Simulation summary

We ran r2SCAN+rVV10 on La<sub>2</sub>YZrAs<sub>4</sub> (space group P2/m) (remark: metallic, and in good metals electrons carry most of the heat) and found that its Pugh's ratio B/G is 1.60, its longitudinal speed of sound is 5.09 km/s, its transverse elastic wave velocity v<sub>t</sub> is 2.97 km/s, its Debye sound velocity v<sub>D</sub> is 3.29 km/s, its T<sub>Debye</sub> is 334 K and its minimum lattice contribution to the thermal conductivity is 0.71 W/(m·K).

When Tm<sub>3</sub>Ni<sub>6</sub>Si<sub>2</sub> (space group Im-3m) is calculated with r²SCAN (remark: metallic, and in good metals electrons carry most of the heat), the Pugh's ratio B/G is 1.71, the longitudinal speed of sound is 5.08 km/s, the transverse elastic wave velocity v<sub>t</sub> is 2.91 km/s, the Debye sound velocity v<sub>D</sub> is 3.23 km/s, the T<sub>Debye</sub> is 394 K and the minimum lattice contribution to the thermal conductivity is 1.0 W/(m·K).

When Sc<sub>2</sub>Rh<sub>4</sub>Pt<sub>2</sub>B (space group I4/mmm) is calculated with r²SCAN (remark: metallic, and in good metals electrons carry most of the heat), the Pugh's ratio B/G is 2.31, the longitudinal speed of sound is 5.44 km/s, the transverse elastic wave velocity v<sub>t</sub> is 2.85 km/s, the Debye sound velocity v<sub>D</sub> is 3.19 km/s, the T<sub>Debye</sub> is 391 K and the minimum lattice contribution to the thermal conductivity is 1.1 W/(m·K).

When NiIn2Te4 (space group P1) is calculated with r2SCAN+rVV10, the Pugh's ratio B/G is 2.16, the longitudinal speed of sound is 2.92 km/s, the transverse elastic wave velocity v<sub>t</sub> is 1.56 km/s, the Debye sound velocity v<sub>D</sub> is 1.74 km/s, the T<sub>Debye</sub> is 164 K and the minimum lattice contribution to the thermal conductivity is 0.33 W/(m·K).

When Zr<sub>4</sub>FeCoP<sub>2</sub> (space group Pm) is calculated with r²SCAN (remark: metallic, and in good metals electrons carry most of the heat), the Pugh's ratio B/G is 1.77, the longitudinal speed of sound is 6.29 km/s, the transverse elastic wave velocity v<sub>t</sub> is 3.57 km/s, the Debye sound velocity v<sub>D</sub> is 3.97 km/s, the T<sub>Debye</sub> is 461 K and the minimum lattice contribution to the thermal conductivity is 1.1 W/(m·K).

When YInSe<sub>2</sub> (space group R3m) is calculated with r2SCAN+rVV10, the Pugh's ratio B/G is 2.00, the longitudinal speed of sound is 3.60 km/s, the transverse elastic wave velocity v<sub>t</sub> is 1.97 km/s, the Debye sound velocity v<sub>D</sub> is 2.20 km/s, the T<sub>Debye</sub> is 215 K and the minimum lattice contribution to the thermal conductivity is 0.45 W/(m·K).

When Sc<sub>3</sub>HfZn<sub>8</sub> (space group P3m1) is calculated with r²SCAN (remark: metallic, and in good metals electrons carry most of the heat), the Pugh's ratio B/G is 1.54, the longitudinal speed of sound is 5.09 km/s, the transverse elastic wave velocity v<sub>t</sub> is 3.00 km/s, the Debye sound velocity v<sub>D</sub> is 3.33 km/s, the T<sub>Debye</sub> is 390 K and the minimum lattice contribution to the thermal conductivity is 0.96 W/(m·K).

When Bi4Ti3O12 (space group Cc) is calculated with r²SCAN, the Pugh's ratio B/G is 1.71, the longitudinal speed of sound is 4.30 km/s, the transverse elastic wave velocity v<sub>t</sub> is 2.47 km/s, the Debye sound velocity v<sub>D</sub> is 2.74 km/s, the T<sub>Debye</sub> is 349 K and the minimum lattice contribution to the thermal conductivity is 0.94 W/(m·K).

When VMnRuIr (space group F-43m) is calculated with r²SCAN (remark: metallic, and in good metals electrons carry most of the heat), the Pugh's ratio B/G is 2.16, the longitudinal speed of sound is 5.73 km/s, the transverse elastic wave velocity v<sub>t</sub> is 3.07 km/s, the Debye sound velocity v<sub>D</sub> is 3.42 km/s, the T<sub>Debye</sub> is 426 K and the minimum lattice contribution to the thermal conductivity is 1.2 W/(m·K).

We ran r2SCAN+rVV10 on Ba<sub>2</sub>Ni<sub>2</sub>Rh (space group R-3m) (remark: metallic, and in good metals electrons carry most of the heat) and found that its Pugh's ratio B/G is 2.94, its longitudinal speed of sound is 2.94 km/s, its transverse elastic wave velocity v<sub>t</sub> is 1.42 km/s, its Debye sound velocity v<sub>D</sub> is 1.60 km/s, its T<sub>Debye</sub> is 156 K and its minimum lattice contribution to the thermal conductivity is 0.35 W/(m·K).

We ran r²SCAN on BaF<sub>3</sub> (space group P2<sub>1</sub>/m) and found that its Pugh's ratio B/G is 2.30, its longitudinal speed of sound is 3.87 km/s, its transverse elastic wave velocity v<sub>t</sub> is 2.03 km/s, its Debye sound velocity v<sub>D</sub> is 2.27 km/s, its T<sub>Debye</sub> is 271 K and its minimum lattice contribution to the thermal conductivity is 0.71 W/(m·K).

When Ag5Zn7 (space group C2/m) is calculated with r²SCAN (remark: metallic, and in good metals electrons carry most of the heat), the Pugh's ratio B/G is 3.82, the longitudinal speed of sound is 3.91 km/s, the transverse elastic wave velocity v<sub>t</sub> is 1.72 km/s, the Debye sound velocity v<sub>D</sub> is 1.94 km/s, the T<sub>Debye</sub> is 232 K and the minimum lattice contribution to the thermal conductivity is 0.66 W/(m·K).

We ran r²SCAN on Sc<sub>3</sub>SiN (space group P4/mbm) (remark: metallic, and in good metals electrons carry most of the heat) and found that its Pugh's ratio B/G is 1.59, its longitudinal speed of sound is 7.93 km/s, its transverse elastic wave velocity v<sub>t</sub> is 4.64 km/s, its Debye sound velocity v<sub>D</sub> is 5.14 km/s, its T<sub>Debye</sub> is 603 K and its minimum lattice contribution to the thermal conductivity is 1.5 W/(m·K).

We ran r²SCAN on Mg<sub>8</sub>NiIn<sub>2</sub> (space group Immm) (remark: metallic, and in good metals electrons carry most of the heat) and found that its Pugh's ratio B/G is 1.85, its longitudinal speed of sound is 4.84 km/s, its transverse elastic wave velocity v<sub>t</sub> is 2.71 km/s, its Debye sound velocity v<sub>D</sub> is 3.02 km/s, its T<sub>Debye</sub> is 326 K and its minimum lattice contribution to the thermal conductivity is 0.75 W/(m·K).

We ran r²SCAN on SrAl<sub>2</sub>O(BO<sub>3</sub>)<sub>2</sub> (space group R-3c) and found that its Pugh's ratio B/G is 3.05, its longitudinal speed of sound is 7.38 km/s, its transverse elastic wave velocity v<sub>t</sub> is 3.52 km/s, its Debye sound velocity v<sub>D</sub> is 3.96 km/s, its T<sub>Debye</sub> is 490 K and its minimum lattice contribution to the thermal conductivity is 1.4 W/(m·K).

When Ba<sub>2</sub>Sn<sub>3</sub>Bi<sub>2</sub> (space group C2/m) is calculated with r2SCAN+rVV10 (remark: metallic, and in good metals electrons carry most of the heat), the Pugh's ratio B/G is 4.74, the longitudinal speed of sound is 2.47 km/s, the transverse elastic wave velocity v<sub>t</sub> is 1.00 km/s, the Debye sound velocity v<sub>D</sub> is 1.13 km/s, the T<sub>Debye</sub> is 104 K and the minimum lattice contribution to the thermal conductivity is 0.23 W/(m·K).